Relaxed structures from a DFT study of these cases:
- atomic F on the Si-terminated C49-TiSi2(021) surface; axes a < c < b, 1.2 F atoms/nm²
- subsurface interstitial F under the Si-terminated C49-TiSi2(021) surface; axes a < c < b, 1.2 F atoms/nm²
- inward diffusion of F at the Si-terminated C49-TiSi2(021) surface; axes a < c < b, 1.2 F atoms/nm²
- outward diffusion of F at the Si-terminated C49-TiSi2(021) surface; axes a < c < b, 1.2 F atoms/nm²
- the transition state for diffusion of F into the Si-terminated C49-TiSi2(021) surface; axes a < c < b, 1.2 F atoms/nm²

They can include metastable forms, forms that only their symmetry keeps from distorting, and reference structures, such as a clean host or a free molecule. Many lattices were held, and may come from another functional. Learned potentials proposed many of the starting structures, and made any amorphous part.

A slab (1 F, 48 Si and 24 Ti atoms), relaxed in rev-vdW-DF2 with the first 24 atoms held:
73
Lattice="9.3262 0 0 -3.2944 8.7249 0 0 0 25.3" pbc="T T F"
Si 5.663 0.383 5.5
Si 7.674 3.291 5.5
Si 0.358 6.2 5.5
Si 3.088 2.163 5.871
Si 5.099 5.072 5.871
Si -2.217 7.98 5.871
Ti 8.273 0.728 6.526
Ti 0.958 3.636 6.526
Ti 2.968 6.545 6.526
Ti 5.544 2.615 6.798
Ti -1.771 5.523 6.798
Ti 0.239 8.431 6.798
Si 1.403 1.179 7.454
Si 3.414 4.087 7.454
Si 5.425 6.996 7.454
Si 6.144 0.051 7.824
Si 8.154 2.959 7.824
Si 0.839 5.868 7.824
Si 4.296 1.328 8.66
Si 6.307 4.237 8.66
Si -1.009 7.145 8.66
Si 9.037 0.2 9.031
Si 1.721 3.109 9.031
Si 3.732 6.017 9.031
Ti 6.913 1.667 9.704
Ti -0.403 4.577 9.704
Ti 1.609 7.485 9.704
Ti 2.173 0.645 10.007
Ti 4.185 3.556 10.007
Ti 6.194 6.463 10.009
Si 0.047 2.116 10.627
Si 2.058 5.025 10.627
Si 4.067 7.934 10.628
Si 4.778 0.995 10.993
Si 6.786 3.902 10.99
Si -0.526 6.815 10.99
Si 2.946 2.261 11.852
Si 4.963 5.164 11.868
Si -2.351 8.075 11.868
Si 7.67 1.147 12.225
Si 0.357 4.051 12.217
Si 2.363 6.961 12.225
Ti -1.766 5.519 12.848
Ti 5.548 2.611 12.86
Ti 0.244 8.429 12.86
Ti 0.811 1.59 13.14
Ti 2.82 4.496 13.14
Ti 4.835 7.403 13.126
Si 6.003 0.148 13.811
Si 8.015 3.074 13.809
Si 0.682 5.958 13.809
Si 3.427 1.93 14.182
Si 5.491 4.814 14.209
Si -1.837 7.704 14.209
Si 8.913 0.27 14.992
Si 1.589 3.2 14.995
Si 3.623 6.108 14.991
Si 6.299 2.14 15.444
Si 0.95 7.893 15.444
Si -1.063 5.033 15.49
Ti 2.079 0.682 15.997
Ti 4.118 3.631 15.997
Ti 6.11 6.522 16.01
Ti -0.558 2.534 16.265
Ti 1.454 5.444 16.265
Ti 3.448 8.362 16.298
Si 4.51 1.181 16.822
Si 6.668 3.988 17.049
Si -0.648 6.895 17.049
Si 9.139 0.137 17.314
Si 1.812 3.046 17.319
Si 3.827 5.943 17.314
F 5.524 0.48 18.03

A slab (1 F, 48 Si and 24 Ti atoms), relaxed in rev-vdW-DF2 with the first 24 atoms held:
73
Lattice="9.3262 0 0 -3.2944 8.7249 0 0 0 25.3" pbc="T T F"
Si 5.663 0.383 5.5
Si 7.674 3.291 5.5
Si 0.358 6.2 5.5
Si 3.088 2.163 5.871
Si 5.099 5.072 5.871
Si -2.217 7.98 5.871
Ti 8.273 0.728 6.526
Ti 0.958 3.636 6.526
Ti 2.968 6.545 6.526
Ti 5.544 2.615 6.798
Ti -1.771 5.523 6.798
Ti 0.239 8.431 6.798
Si 1.403 1.179 7.454
Si 3.414 4.087 7.454
Si 5.425 6.996 7.454
Si 6.144 0.051 7.824
Si 8.154 2.959 7.824
Si 0.839 5.868 7.824
Si 4.296 1.328 8.66
Si 6.307 4.237 8.66
Si -1.009 7.145 8.66
Si 9.037 0.2 9.031
Si 1.721 3.109 9.031
Si 3.732 6.017 9.031
Ti 6.911 1.664 9.705
Ti -0.4 4.58 9.705
Ti 1.611 7.483 9.71
Ti 2.177 0.644 10.013
Ti 4.18 3.551 10.024
Ti 6.197 6.468 10.024
Si 0.052 2.113 10.613
Si 2.071 5.035 10.625
Si 4.064 7.918 10.625
Si 4.768 0.99 10.986
Si 6.739 3.937 10.976
Si -0.526 6.822 10.986
Si 2.957 2.248 11.918
Si 4.916 5.198 11.873
Si -2.343 8.072 11.918
Si 7.659 1.099 12.192
Si 0.393 4.079 12.192
Si 2.357 6.967 12.246
Ti 5.501 2.595 12.853
Ti -1.768 5.57 12.853
Ti 0.246 8.427 12.867
Ti 0.851 1.561 13.124
Ti 2.804 4.493 13.177
Ti 4.83 7.423 13.177
Si 7.788 3.212 13.386
Si 5.999 0.156 13.841
Si 0.689 5.966 13.841
Si 5.467 4.817 14.212
Si 3.563 1.833 14.298
Si -1.74 7.652 14.298
F -0.548 2.528 14.629
Si 3.62 6.094 15.027
Si 9.035 0.129 15.128
Si 1.787 3.135 15.128
Si 0.975 7.922 15.508
Si 6.216 2.069 15.588
Si -1.024 5.087 15.588
Ti 2.124 0.681 16.088
Ti 4.17 3.625 16.068
Ti 6.124 6.451 16.068
Ti 1.473 5.439 16.276
Ti 3.474 8.334 16.277
Ti -0.484 2.484 16.702
Si 6.719 3.952 17.027
Si 4.654 1.024 17.119
Si -0.598 6.917 17.119
Si 9.16 0.013 17.443
Si 1.939 3.059 17.443
Si 3.829 5.95 17.36

A slab (1 F, 48 Si and 24 Ti atoms), relaxed in rev-vdW-DF2 with the first 24 atoms held:
73
Lattice="9.3262 0 0 -3.2944 8.7249 0 0 0 25.3" pbc="T T F"
Si 5.663 0.383 5.5
Si 7.674 3.291 5.5
Si 0.358 6.2 5.5
Si 3.088 2.163 5.871
Si 5.099 5.072 5.871
Si -2.217 7.98 5.871
Ti 8.273 0.728 6.526
Ti 0.958 3.636 6.526
Ti 2.968 6.545 6.526
Ti 5.544 2.615 6.798
Ti -1.771 5.523 6.798
Ti 0.239 8.431 6.798
Si 1.403 1.179 7.454
Si 3.414 4.087 7.454
Si 5.425 6.996 7.454
Si 6.144 0.051 7.824
Si 8.154 2.959 7.824
Si 0.839 5.868 7.824
Si 4.296 1.328 8.66
Si 6.307 4.237 8.66
Si -1.009 7.145 8.66
Si 9.037 0.2 9.031
Si 1.721 3.109 9.031
Si 3.732 6.017 9.031
Ti 6.912 1.662 9.713
Ti -0.391 4.574 9.693
Ti 1.601 7.477 9.714
Ti 2.171 0.642 10.026
Ti 4.194 3.566 9.986
Ti 6.196 6.466 10.021
Si 0.054 2.113 10.638
Si 2.062 5.022 10.627
Si 4.07 7.922 10.644
Si 4.757 0.983 10.983
Si 6.806 3.922 10.957
Si -0.554 6.79 10.994
Si 2.98 2.327 11.827
Si 4.973 5.145 11.891
Si -2.343 8.049 11.966
Si 7.702 1.109 12.236
Si 0.345 4.063 12.221
Si 2.353 6.953 12.238
Ti 5.623 2.592 12.722
Ti 0.239 8.362 12.831
Ti -1.811 5.474 12.86
Ti 0.831 1.662 13.151
Ti 2.808 4.506 13.162
Ti 4.815 7.36 13.172
Si 5.962 0.164 13.806
Si 8.015 3.049 13.791
Si 0.668 5.954 13.836
F 2.692 1.086 14.253
Si 5.42 4.683 14.309
Si -1.786 7.51 14.349
Si 3.941 2.482 14.445
Si 8.999 0.209 15.012
Si 1.598 3.325 15.087
Si 3.61 6.077 15.081
Si 6.258 2.126 15.482
Si -1.058 4.996 15.509
Si 0.974 7.878 15.502
Ti 6.075 6.445 16.088
Ti -0.558 2.503 16.229
Ti 3.463 8.395 16.223
Ti 2.025 0.599 16.295
Ti 1.423 5.474 16.326
Ti 4.047 3.728 16.548
Si 4.64 1.055 17.009
Si 6.729 3.92 17.083
Si -0.643 6.864 17.074
Si 9.026 0.093 17.368
Si 1.693 3.039 17.427
Si 3.77 6.131 17.435

A slab (1 F, 48 Si and 24 Ti atoms), relaxed in rev-vdW-DF2 with the first 24 atoms held:
73
Lattice="9.3262 0 0 -3.2944 8.7249 0 0 0 25.3" pbc="T T F"
Si 5.663 0.383 5.5
Si 7.674 3.291 5.5
Si 0.358 6.2 5.5
Si 3.088 2.163 5.871
Si 5.099 5.072 5.871
Si -2.217 7.98 5.871
Ti 8.273 0.728 6.526
Ti 0.958 3.636 6.526
Ti 2.968 6.545 6.526
Ti 5.544 2.615 6.798
Ti -1.771 5.523 6.798
Ti 0.239 8.431 6.798
Si 1.403 1.179 7.454
Si 3.414 4.087 7.454
Si 5.425 6.996 7.454
Si 6.144 0.051 7.824
Si 8.154 2.959 7.824
Si 0.839 5.868 7.824
Si 4.296 1.328 8.66
Si 6.307 4.237 8.66
Si -1.009 7.145 8.66
Si 9.037 0.2 9.031
Si 1.721 3.109 9.031
Si 3.732 6.017 9.031
Ti 6.916 1.67 9.702
Ti -0.403 4.573 9.702
Ti 1.604 7.488 9.701
Ti 2.175 0.645 10.001
Ti 4.188 3.556 10.01
Ti 6.195 6.459 10.01
Si 0.046 2.117 10.638
Si 2.053 5.023 10.625
Si 4.068 7.938 10.625
Si 4.778 1.008 10.991
Si 6.793 3.9 10.996
Si -0.539 6.807 10.991
Si 2.927 2.267 11.848
Si -2.371 8.094 11.848
Si 4.966 5.163 11.868
Si 7.666 1.143 12.223
Si 0.354 4.057 12.223
Si 2.367 6.96 12.233
Ti 0.215 8.448 12.812
Ti 5.544 2.62 12.881
Ti -1.776 5.521 12.881
Ti 2.828 4.483 13.109
Ti 4.847 7.404 13.109
Ti 0.793 1.601 13.172
Si 5.997 0.115 13.807
Si 7.987 3.075 13.812
Si 0.727 5.982 13.807
Si 3.434 1.931 14.186
Si 5.255 4.963 14.199
Si -1.877 7.739 14.186
Si 8.856 0.222 15.004
Si 1.637 3.27 15.004
Si 0.876 7.991 15.35
Si 6.314 2.069 15.446
Si -0.99 4.995 15.447
Ti 2.087 0.707 16.021
F 3.397 6.248 16.005
Ti 4.182 3.524 16.067
Ti 6.222 6.476 16.067
Ti -0.473 2.476 16.23
Ti 1.512 5.575 16.276
Ti 3.361 8.249 16.275
Si 4.613 1.125 16.944
Si -0.707 6.921 16.944
Si 6.89 3.833 17.107
Si 9.043 0.057 17.331
Si 1.857 3.152 17.331
Si 5.16 5.028 17.95
Si 1.32 7.684 18.032

A slab (1 F, 48 Si and 24 Ti atoms), relaxed in rev-vdW-DF2 with the first 24 atoms held:
73
Lattice="9.3262 0 0 -3.2944 8.7249 0 0 0 25.3" pbc="T T F"
Si 5.663 0.383 5.5
Si 7.674 3.291 5.5
Si 0.358 6.2 5.5
Si 3.088 2.163 5.871
Si 5.099 5.072 5.871
Si -2.217 7.98 5.871
Ti 8.273 0.728 6.526
Ti 0.958 3.636 6.526
Ti 2.968 6.545 6.526
Ti 5.544 2.615 6.798
Ti -1.771 5.523 6.798
Ti 0.239 8.431 6.798
Si 1.403 1.179 7.454
Si 3.414 4.087 7.454
Si 5.425 6.996 7.454
Si 6.144 0.051 7.824
Si 8.154 2.959 7.824
Si 0.839 5.868 7.824
Si 4.296 1.328 8.66
Si 6.307 4.237 8.66
Si -1.009 7.145 8.66
Si 9.037 0.2 9.031
Si 1.721 3.109 9.031
Si 3.732 6.017 9.031
Ti 6.912 1.671 9.708
Ti -0.397 4.573 9.709
Ti 1.605 7.485 9.708
Ti 2.17 0.647 10.003
Ti 4.182 3.558 10.003
Ti 6.188 6.468 10.01
Si 4.057 7.941 10.618
Si 0.053 2.123 10.652
Si 2.053 5.017 10.652
Si 4.741 1.021 10.951
Si 6.805 3.905 10.992
Si -0.523 6.796 10.993
Si 2.944 2.263 11.861
Si 4.964 5.144 11.862
Si -2.332 8.081 11.862
Si 7.724 1.143 12.222
Si 2.385 6.913 12.222
Si 0.353 4.054 12.268
Ti 5.562 2.689 12.853
Ti -1.741 5.501 12.882
Ti 0.177 8.388 12.854
Ti 4.901 7.357 13.032
Ti 0.812 1.587 13.161
Ti 2.823 4.497 13.161
F 5.235 0.68 13.551
Si 7.973 2.991 13.891
Si 0.744 6.025 13.891
Si 3.308 2.012 14.186
Si 5.504 4.817 14.227
Si -1.836 7.692 14.226
Si 3.233 8.508 14.309
Si 1.531 3.24 15.033
Si 8.907 0.232 15.054
Si 3.658 6.126 15.055
Si -1.016 5.001 15.489
Si 6.297 2.171 15.754
Si 0.921 7.883 15.752
Ti 2.104 0.689 16.003
Ti 4.12 3.606 16.003
Ti 6.149 6.495 16.077
Ti -0.509 2.528 16.366
Ti 1.476 5.4 16.366
Ti 3.417 8.384 16.69
Si 4.56 1.145 17.127
Si 6.762 4.086 17.154
Si -0.706 6.773 17.153
Si 9.209 0.117 17.374
Si 1.893 2.99 17.353
Si 3.87 5.886 17.375

A slab (1 F, 48 Si and 24 Ti atoms), relaxed in rev-vdW-DF2 with the first 24 atoms held:
73
Lattice="9.3262 0 0 -3.2944 8.7249 0 0 0 25.3" pbc="T T F"
Si 5.663 0.383 5.5
Si 7.674 3.291 5.5
Si 0.358 6.2 5.5
Si 3.088 2.163 5.871
Si 5.099 5.072 5.871
Si -2.217 7.98 5.871
Ti 8.273 0.728 6.526
Ti 0.958 3.636 6.526
Ti 2.968 6.545 6.526
Ti 5.544 2.615 6.798
Ti -1.771 5.523 6.798
Ti 0.239 8.431 6.798
Si 1.403 1.179 7.454
Si 3.414 4.087 7.454
Si 5.425 6.996 7.454
Si 6.144 0.051 7.824
Si 8.154 2.959 7.824
Si 0.839 5.868 7.824
Si 4.296 1.328 8.66
Si 6.307 4.237 8.66
Si -1.009 7.145 8.66
Si 9.037 0.2 9.031
Si 1.721 3.109 9.031
Si 3.732 6.017 9.031
Ti 6.903 1.668 9.655
Ti -0.394 4.577 9.7
Ti 1.609 7.479 9.699
Ti 2.163 0.639 10.03
Ti 4.176 3.552 10.009
Ti 6.195 6.475 10.034
Si 0.079 2.153 10.615
Si 2.069 5.027 10.644
Si 4.038 7.909 10.607
Si 4.759 0.985 10.995
Si 6.766 3.935 10.98
Si -0.459 6.762 11.005
Si 2.971 2.256 11.902
Si 4.958 5.128 11.904
Si -2.207 7.969 11.943
Si 7.426 1.549 12.007
Si 0.355 4.063 12.248
Si 2.391 6.991 12.253
F 8.503 0.486 12.821
Ti 5.506 2.622 12.917
Ti -1.745 5.502 12.892
Ti 0.265 8.407 12.89
Ti 0.914 1.64 13.21
Ti 2.826 4.496 13.175
Ti 4.84 7.227 13.242
Si 5.939 0.14 13.873
Si 8.019 3.12 13.881
Si 0.712 5.961 13.863
Si 3.495 1.862 14.279
Si 5.531 4.759 14.293
Si -1.771 7.664 14.296
Si 1.664 3.168 15.068
Si 3.654 6.02 15.085
Si 9.072 0.168 15.229
Si 6.299 2.088 15.548
Si 1.007 7.899 15.526
Si -1.007 5.005 15.557
Ti 2.179 0.663 16.118
Ti 4.155 3.559 16.097
Ti 6.168 6.442 16.118
Ti -0.523 2.478 16.289
Ti 1.49 5.409 16.331
Ti 3.524 8.323 16.288
Si 4.718 1.014 17.099
Si 6.74 3.942 17.108
Si -0.574 6.863 17.113
Si 1.836 3.005 17.387
Si 3.861 5.924 17.399
Si 9.192 0.082 17.524

A slab (1 F, 48 Si and 24 Ti atoms), relaxed in rev-vdW-DF2 with the first 24 atoms held:
73
Lattice="9.3262 0 0 -3.2944 8.7249 0 0 0 25.3" pbc="T T F"
Si 5.663 0.383 5.5
Si 7.674 3.291 5.5
Si 0.358 6.2 5.5
Si 3.088 2.163 5.871
Si 5.099 5.072 5.871
Si -2.217 7.98 5.871
Ti 8.273 0.728 6.526
Ti 0.958 3.636 6.526
Ti 2.968 6.545 6.526
Ti 5.544 2.615 6.798
Ti -1.771 5.523 6.798
Ti 0.239 8.431 6.798
Si 1.403 1.179 7.454
Si 3.414 4.087 7.454
Si 5.425 6.996 7.454
Si 6.144 0.051 7.824
Si 8.154 2.959 7.824
Si 0.839 5.868 7.824
Si 4.296 1.328 8.66
Si 6.307 4.237 8.66
Si -1.009 7.145 8.66
Si 9.037 0.2 9.031
Si 1.721 3.109 9.031
Si 3.732 6.017 9.031
Ti 6.914 1.673 9.714
Ti -0.404 4.573 9.699
Ti 1.604 7.484 9.691
Ti 2.183 0.643 9.999
Ti 4.182 3.552 10.012
Ti 6.191 6.466 10
Si 0.079 2.136 10.616
Si 2.054 5.041 10.659
Si 4.055 7.949 10.662
Si 4.762 0.999 10.985
Si 6.783 3.908 10.997
Si -0.524 6.794 10.976
Si 4.946 5.187 11.839
Si 2.944 2.245 11.898
Si -2.342 8.063 11.865
Si 7.724 1.176 12.17
Si 0.338 4.037 12.239
Si 2.361 6.964 12.217
Ti 0.169 8.405 12.819
Ti 5.544 2.65 12.866
Ti -1.746 5.529 12.851
Ti 2.823 4.486 13.148
Ti 4.887 7.372 13.105
Ti 0.788 1.569 13.159
F 6.395 0.682 13.33
Si 0.7 5.997 13.829
Si 7.961 3.062 13.851
Si 5.454 4.878 14.172
Si -1.852 7.716 14.21
Si 3.524 1.863 14.25
Si 8.886 0.225 15.03
Si 1.625 3.152 15.024
Si 3.566 6.229 14.958
Si 1.221 8.046 15.164
Si -0.981 4.967 15.427
Si 6.144 2.094 15.755
Ti 2.1 0.666 16.033
Ti 4.125 3.71 15.975
Ti 6.168 6.484 16.057
Ti -0.565 2.503 16.273
Ti 1.492 5.422 16.253
Ti 3.486 8.305 16.458
Si 6.759 4.061 17.031
Si -0.734 6.884 16.951
Si 3.874 5.925 17.292
Si 9.179 0.118 17.359
Si 1.787 3.008 17.393
Si 1.014 8.308 17.533
Si 3.911 1.895 17.693

A slab (1 F, 48 Si and 24 Ti atoms), relaxed in rev-vdW-DF2 with the first 24 atoms held:
73
Lattice="9.3262 0 0 -3.2944 8.7249 0 0 0 25.3" pbc="T T F"
Si 5.663 0.383 5.5
Si 7.674 3.291 5.5
Si 0.358 6.2 5.5
Si 3.088 2.163 5.871
Si 5.099 5.072 5.871
Si -2.217 7.98 5.871
Ti 8.273 0.728 6.526
Ti 0.958 3.636 6.526
Ti 2.968 6.545 6.526
Ti 5.544 2.615 6.798
Ti -1.771 5.523 6.798
Ti 0.239 8.431 6.798
Si 1.403 1.179 7.454
Si 3.414 4.087 7.454
Si 5.425 6.996 7.454
Si 6.144 0.051 7.824
Si 8.154 2.959 7.824
Si 0.839 5.868 7.824
Si 4.296 1.328 8.66
Si 6.307 4.237 8.66
Si -1.009 7.145 8.66
Si 9.037 0.2 9.031
Si 1.721 3.109 9.031
Si 3.732 6.017 9.031
Ti 6.909 1.669 9.696
Ti -0.405 4.583 9.716
Ti 1.6 7.488 9.713
Ti 2.174 0.65 10.004
Ti 4.192 3.551 10.012
Ti 6.194 6.462 9.999
Si 0.035 2.117 10.635
Si 2.058 5.027 10.637
Si 4.065 7.934 10.628
Si 4.768 0.989 10.999
Si 6.793 3.913 10.992
Si -0.564 6.843 10.98
Si -2.465 8.142 11.793
Si 2.95 2.261 11.855
Si 4.975 5.171 11.865
Si 7.665 1.116 12.222
Si 0.368 4.058 12.233
Si 2.37 6.961 12.221
Ti 5.565 2.612 12.855
Ti -1.704 5.567 12.894
Ti 0.214 8.347 12.926
Ti 0.821 1.601 13.125
Ti 4.807 7.388 13.135
Ti 2.862 4.486 13.153
Si 5.975 0.107 13.845
Si 8.031 3.014 13.79
Si 0.797 5.937 13.893
F -1.434 7.445 13.929
Si 3.478 1.884 14.172
Si 5.524 4.841 14.202
Si 9.106 0.153 15.018
Si 1.637 3.187 15.007
Si 3.649 6.061 15.039
Si -0.968 4.929 15.309
Si 6.369 2.023 15.399
Si 0.983 7.883 15.572
Ti 4.208 3.545 16
Ti 2.231 0.809 16.058
Ti 6.135 6.419 16.13
Ti -0.502 2.47 16.227
Ti 1.507 5.344 16.34
Ti 3.532 8.322 16.269
Si 4.802 1.119 17.012
Si 6.635 3.891 17.008
Si 1.912 3.013 17.339
Si 9.161 0.103 17.387
Si 3.865 5.894 17.366
Si -0.932 5.38 17.631
Si -1.398 7.672 17.638

A slab (1 F, 48 Si and 24 Ti atoms), relaxed in rev-vdW-DF2 with the first 24 atoms held:
73
Lattice="9.3262 0 0 -3.2944 8.7249 0 0 0 25.3" pbc="T T F"
Si 5.663 0.383 5.5
Si 7.674 3.291 5.5
Si 0.358 6.2 5.5
Si 3.088 2.163 5.871
Si 5.099 5.072 5.871
Si -2.217 7.98 5.871
Ti 8.273 0.728 6.526
Ti 0.958 3.636 6.526
Ti 2.968 6.545 6.526
Ti 5.544 2.615 6.798
Ti -1.771 5.523 6.798
Ti 0.239 8.431 6.798
Si 1.403 1.179 7.454
Si 3.414 4.087 7.454
Si 5.425 6.996 7.454
Si 6.144 0.051 7.824
Si 8.154 2.959 7.824
Si 0.839 5.868 7.824
Si 4.296 1.328 8.66
Si 6.307 4.237 8.66
Si -1.009 7.145 8.66
Si 9.037 0.2 9.031
Si 1.721 3.109 9.031
Si 3.732 6.017 9.031
Ti 6.914 1.668 9.701
Ti -0.404 4.579 9.706
Ti 1.605 7.485 9.707
Ti 2.173 0.653 10.009
Ti 4.182 3.556 10.013
Ti 6.188 6.461 10.009
Si 0.048 2.119 10.626
Si 2.057 5.025 10.641
Si 4.066 7.932 10.626
Si 4.775 1 10.986
Si 6.783 3.904 10.986
Si -0.534 6.817 10.983
Si -2.371 8.087 11.849
Si 2.961 2.252 11.895
Si 4.971 5.159 11.895
Si 7.675 1.142 12.189
Si 0.358 4.037 12.206
Si 2.382 6.964 12.206
Ti 5.547 2.613 12.84
Ti -1.773 5.529 12.838
Ti 0.233 8.431 12.838
Ti 0.804 1.599 13.142
Ti 4.82 7.408 13.142
Ti 2.829 4.492 13.156
Si 6.009 0.193 13.821
Si 7.974 3.035 13.822
Si 0.706 5.959 13.793
Si -1.863 7.735 14.174
Si 3.493 1.9 14.266
Si 5.488 4.786 14.267
Si 8.899 0.295 15.001
Si 1.618 3.179 15.036
Si 3.629 6.089 15.035
Si -1.006 5.005 15.255
Si 0.995 7.898 15.255
Si 6.317 2.08 15.408
Ti 2.079 0.627 16.029
Ti 6.18 6.559 16.029
Ti 4.161 3.57 16.225
Ti -0.547 2.571 16.266
Ti 1.477 5.426 16.298
Ti 3.433 8.328 16.266
Si -0.664 6.907 17.053
Si 9.102 0.155 17.325
Si 1.822 2.967 17.362
Si 3.899 5.972 17.362
Si -1.77 4.705 17.456
Si 1.005 8.72 17.455
F 4.899 3.06 17.834

A slab (1 F, 48 Si and 24 Ti atoms), relaxed in rev-vdW-DF2 with the first 24 atoms held:
73
Lattice="9.3262 0 0 -3.2944 8.7249 0 0 0 25.3" pbc="T T F"
Si 5.663 0.383 5.5
Si 7.674 3.291 5.5
Si 0.358 6.2 5.5
Si 3.088 2.163 5.871
Si 5.099 5.072 5.871
Si -2.217 7.98 5.871
Ti 8.273 0.728 6.526
Ti 0.958 3.636 6.526
Ti 2.968 6.545 6.526
Ti 5.544 2.615 6.798
Ti -1.771 5.523 6.798
Ti 0.239 8.431 6.798
Si 1.403 1.179 7.454
Si 3.414 4.087 7.454
Si 5.425 6.996 7.454
Si 6.144 0.051 7.824
Si 8.154 2.959 7.824
Si 0.839 5.868 7.824
Si 4.296 1.328 8.66
Si 6.307 4.237 8.66
Si -1.009 7.145 8.66
Si 9.037 0.2 9.031
Si 1.721 3.109 9.031
Si 3.732 6.017 9.031
Ti 6.912 1.669 9.715
Ti -0.4 4.573 9.706
Ti 1.613 7.484 9.706
Ti 2.174 0.645 9.998
Ti 4.18 3.558 9.995
Ti 6.197 6.463 9.998
Si 0.046 2.113 10.628
Si 2.055 5.027 10.629
Si 4.072 7.935 10.628
Si 4.78 0.996 10.998
Si 6.788 3.901 10.998
Si -0.521 6.808 10.995
Si 2.932 2.275 11.826
Si 4.939 5.178 11.826
Si -2.345 8.068 11.859
Si 0.344 4.047 12.239
Si 2.367 6.974 12.239
Si 7.666 1.147 12.255
Ti 5.55 2.611 12.828
Ti -1.775 5.52 12.859
Ti 0.241 8.436 12.859
Ti 0.822 1.58 13.125
Ti 4.843 7.398 13.126
Ti 2.817 4.5 13.16
Si 6.026 0.114 13.835
Si 8.054 3.047 13.835
Si 0.677 5.979 13.828
Si 3.323 1.939 14.146
Si 5.392 4.931 14.147
Si -1.858 7.732 14.197
Si 8.865 0.319 14.977
Si 1.554 3.209 15.029
Si 3.579 6.137 15.03
F 5.649 2.542 15.061
Si -1.07 4.972 15.441
Si 1.002 7.969 15.44
Ti 2.108 0.681 16
Ti 6.139 6.512 16
Ti 4.065 3.638 16.134
Ti 1.442 5.45 16.278
Ti -0.52 2.529 16.36
Ti 3.482 8.318 16.36
Si 6.249 2.127 16.751
Si -0.643 6.892 16.985
Si 9.191 0.094 17.294
Si 4.4 0.756 17.361
Si 1.855 3.045 17.351
Si 6.876 4.342 17.361
Si 3.838 5.914 17.351

A slab (1 F, 48 Si and 24 Ti atoms), relaxed in rev-vdW-DF2 with the first 24 atoms held:
73
Lattice="9.3262 0 0 -3.2944 8.7249 0 0 0 25.3" pbc="T T F"
Si 5.663 0.383 5.5
Si 7.674 3.291 5.5
Si 0.358 6.2 5.5
Si 3.088 2.163 5.871
Si 5.099 5.072 5.871
Si -2.217 7.98 5.871
Ti 8.273 0.728 6.526
Ti 0.958 3.636 6.526
Ti 2.968 6.545 6.526
Ti 5.544 2.615 6.798
Ti -1.771 5.523 6.798
Ti 0.239 8.431 6.798
Si 1.403 1.179 7.454
Si 3.414 4.087 7.454
Si 5.425 6.996 7.454
Si 6.144 0.051 7.824
Si 8.154 2.959 7.824
Si 0.839 5.868 7.824
Si 4.296 1.328 8.66
Si 6.307 4.237 8.66
Si -1.009 7.145 8.66
Si 9.037 0.2 9.031
Si 1.721 3.109 9.031
Si 3.732 6.017 9.031
Ti 6.91 1.668 9.715
Ti -0.394 4.572 9.707
Ti 1.613 7.48 9.718
Ti 2.165 0.644 10.002
Ti 4.185 3.566 10.004
Ti 6.196 6.468 10.006
Si 2.05 4.995 10.637
Si 4.069 7.929 10.641
Si 0.043 2.108 10.651
Si 4.73 1.024 10.944
Si 6.805 3.926 10.977
Si -0.523 6.798 10.997
Si 2.939 2.257 11.856
Si 4.963 5.179 11.878
Si -2.328 8.065 11.879
Si 7.726 1.131 12.226
Si 2.366 6.894 12.212
Si 0.339 4.026 12.257
Ti 5.564 2.743 12.802
Ti -1.749 5.491 12.879
Ti 0.205 8.36 12.888
Ti 4.889 7.371 13.118
Ti 0.81 1.575 13.159
Ti 2.815 4.489 13.158
F 5.272 0.83 13.519
Si 7.952 2.965 13.886
Si 0.699 5.922 13.877
Si 3.303 2.009 14.179
Si -1.824 7.683 14.238
Si 2.878 8.247 14.181
Si 5.543 4.777 14.252
Si 8.927 0.248 15.037
Si 1.528 3.22 15.029
Si 3.699 6.004 15.101
Si -1.027 4.971 15.506
Si 0.931 7.84 15.676
Si 6.319 2.129 15.782
Ti 2.142 0.669 16.01
Ti 4.131 3.547 16.027
Ti 6.17 6.476 16.071
Ti -0.509 2.492 16.353
Ti 1.477 5.376 16.358
Ti 3.515 8.276 16.511
Si 4.621 1.039 17.116
Si -0.692 6.774 17.141
Si 6.764 4.051 17.172
Si 1.883 2.978 17.346
Si 9.238 0.094 17.356
Si 3.887 5.835 17.413

A slab (1 F, 48 Si and 24 Ti atoms), relaxed in rev-vdW-DF2 with the first 24 atoms held:
73
Lattice="9.3262 0 0 -3.2944 8.7249 0 0 0 25.3" pbc="T T F"
Si 5.663 0.383 5.5
Si 7.674 3.291 5.5
Si 0.358 6.2 5.5
Si 3.088 2.163 5.871
Si 5.099 5.072 5.871
Si -2.217 7.98 5.871
Ti 8.273 0.728 6.526
Ti 0.958 3.636 6.526
Ti 2.968 6.545 6.526
Ti 5.544 2.615 6.798
Ti -1.771 5.523 6.798
Ti 0.239 8.431 6.798
Si 1.403 1.179 7.454
Si 3.414 4.087 7.454
Si 5.425 6.996 7.454
Si 6.144 0.051 7.824
Si 8.154 2.959 7.824
Si 0.839 5.868 7.824
Si 4.296 1.328 8.66
Si 6.307 4.237 8.66
Si -1.009 7.145 8.66
Si 9.037 0.2 9.031
Si 1.721 3.109 9.031
Si 3.732 6.017 9.031
Ti 6.915 1.673 9.701
Ti -0.395 4.577 9.708
Ti 1.609 7.482 9.7
Ti 2.175 0.65 10.005
Ti 4.182 3.558 9.998
Ti 6.191 6.462 10.012
Si 0.05 2.117 10.634
Si 2.065 5.012 10.62
Si 4.073 7.936 10.634
Si 4.784 0.998 10.992
Si 6.794 3.915 10.988
Si -0.522 6.816 10.995
Si 2.952 2.267 11.861
Si 4.979 5.143 11.919
Si -2.355 8.075 11.861
Si 7.669 1.151 12.215
Si 0.357 4.052 12.233
Si 2.365 6.908 12.186
Ti 5.56 2.616 12.819
Ti -1.762 5.532 12.863
Ti 0.263 8.438 12.856
Ti 0.833 1.58 13.138
Ti 2.814 4.494 13.157
Ti 4.831 7.412 13.151
Si 5.992 0.004 13.785
Si 8.08 3.096 13.817
Si 0.703 5.978 13.836
Si 3.43 1.945 14.202
Si -1.833 7.736 14.19
Si 5.533 4.723 14.291
F 6.12 1.612 14.654
Si 8.909 0.296 15.015
Si 1.594 3.182 15.035
Si 3.672 6.056 15.04
Si -1.028 4.984 15.459
Si 1.044 7.928 15.462
Ti 2.123 0.665 15.998
Ti 6.175 6.536 15.997
Ti 4.073 3.605 16.148
Ti -0.526 2.536 16.347
Ti 1.471 5.424 16.287
Ti 3.53 8.262 16.434
Si 6.232 2.159 16.849
Si -0.617 6.887 16.996
Si 9.233 0.099 17.325
Si 4.384 0.815 17.318
Si 6.772 4.365 17.288
Si 1.841 3.012 17.362
Si 3.873 5.893 17.368
